DFT results

According to HSE06, In3Al2P4As (No. 44) has a formation energy of -0.47 eV per atom. At the r2SCAN level, CaCu2O3 (No. 59) shows a formation energy of -1.56 eV per atom. According to r²SCAN+D4, an atomically thin sheet of InGaS2 (No. 186) (1-layer slab) has a formation energy of -0.70 eV per atom. According to r²SCAN-L, the neutral Au vacancy in Sr2Ca2Au (No. 12) (30 atoms/cell) has a density of states within about 0.4 eV of the Fermi level of 1.113 states/eV per atom. According to HISS, an atomically thin sheet of Cu2MoBr6 (remark: doubtful) has a calculated widest gap near the Fermi level of 1.275 eV. At the PBEsol level, a slab cut parallel to the (010) plane of IrNiO4 (film thickness ca. 12 Å, Miller indices {110} in the underlying tetragonal lattice, N substitution at the outermost O positions) shows a mean distance to the nearest neighbour of 1.885 Å, a height between the outermost atoms of 11.85 Å and a distance from a replaced site to the nearest atom of the rest of the film of 1.845 Å. According to PBEsol, a (110)-oriented Ca8Ga2Si surface (No. 12) (9.9 Å slab) has a calculated band gap of 0.00 eV. According to PBEsol, CdMg2O3 (No. 36) has a volume of 13.0 Å³ per atom. At the r2SCAN level, the neutral Te vacancy in Rb2TeN2 (No. 15) (30 atoms/cell) shows a net spin moment of the cell of 2 μB and a largest spin moment on one atom of 0.096 μB. At the LDA level, a (100)-oriented Ba2LaRh surface (No. 129) (12.3 Å slab) shows a work function of 2.59 eV. At the HSE06 level, Pd2NiSb6 (No. 162) shows a density of states within about 0.2 eV of the Fermi level of 0.303 states/eV per atom. According to PBEsol, a (110)-oriented Zr2TiCu surface (No. 123) (6.5 Å slab) has a calculated band gap of 0.00 eV.